PBEsol+U gives a (001)-oriented Sc$_{2}$MoO$_{6}$ surface (P4$_{2}$/mnm) (film 18.5 angstroms in thickness) (remark: doubtful: it includes the strain energy of another functional's geometry) a surface energy γ of 1.33 J m⁻².